Calculated properties

Within DFT (r2SCAN), a regular As-As bond with added O near the interface of Al2O3 on As-terminated In0.5Ga0.5As(001) (1.2 Å into the In0.5Ga0.5As from interface 1, the upper As-terminated (001) face of In0.5Ga0.5As against Al2O3) (remark: one site in one model; one charge is only metastable; the passivant doesn't stay bonded at the defect; the defect moves or rebonds away from this site; includes a wider rearrangement of the stack; the same calculation in HSE06 missed its lab check) is found to have a transition level above valence band of In0.5Ga0.5As (0/-2) of -0.09 eV.

Within r2SCAN+rVV10, polar orthorhombic (Pca21) HfO2 with Sc on 3.12% of the cation sites and P on 3.12% of the cation sites (stress-free, one quasi-random Hf30ScPO64 cell) is found to have a mean Born effective charge of Sc of 3.99 e, a mean Born effective charge of Hf of 5.19 e, a mean Born effective charge of P of 4.14 e and a mean Born effective charge of O of -2.56 e.

Within optB88-vdW//rev-vdW-DF2, H$_2$O$_2$* → 2 OH* on CO-precovered Ir(111) (7.8 CO/nm²) (1.03 nm² cell) (remark: not checked against measurements) is found to have a reaction energy (each species adsorbed separately) of -2.16 eV.

Within LAK on r2SCAN geometries, an In atom (bonded to 5 O; 3.11 Å from the defect) at an O vacancy holding one H (charge +1; as H on metal; the missing O was bonded to 3 In and 1 Ga; nearest metals In at 2.5 Å, In at 2.5 Å, In at 2.7 Å, Ga at 2.7 Å and In at 3.0 Å) in amorphous In-Ga-O with In:Ga = 1:1 (remark: such values missed their lab check, which had only other elements; a learned potential made the glass; includes a lasting rearrangement of the glass; the sign means little, as η is near 1) is found to have a quadrupole coupling C_Q of ¹¹⁵In of 156 MHz.

Within rev-vdW-DF2, atomic I adsorbed on Ru/Si-terminated CsCl-type RuSi(110) precovered with 3.1 PF3 per nm² (0.97 nm² cell) is found to have a shortest bond from adsorbate I to surface Ru of 2.84 Å.

Within HSE06 ΔSCF on r2SCAN+rVV10 geometries, a surface Ti atom (bonded to 5 O, and to F of the adsorbate; 0.8 Å below the adsorbate-free surface's top heavy atom) beside intact adsorbed HF on clean anatase TiO$_2$(101) (coverage 0.86 per nm²) (remark: its lab check passed, but had no case like this; less sure for a transition metal in a compound) is found to have a core-level Ti 2p3/2 binding-energy shift (relative to the substrate's own line) of -0.01 eV.

InAlP2 (P-4m2) with Se on 6.25% of the P sites (1.4×10²¹ cm⁻³) (ordered alloy, periodic array of neutral dopants, at the undoped r2SCAN lattice, no spin-orbit coupling) was studied in DFT (r2SCAN) (remark: not checked against measurements), where its Fermi level above the conduction band edge (undoped host with as many electrons in rigid bands) equals 0.377 eV and its density of states at the Fermi level (undoped host with as many electrons in rigid bands) equals 7.2e+21 per eV per cm³.

Li/P co-doped rocksalt GaN with 4.17% Li and 4.17% P on the cation sites (stress-free, one quasi-random Ga44Li2P2N48 cell) was studied in HSE06 on r2SCAN+rVV10 geometries (remark: not checked against measurements), where its highest filled level relative to the wurtzite phase's (aligned at the anions) equals -0.10 eV and its lowest empty level relative to the wurtzite phase's (aligned at the anions) equals -0.83 eV.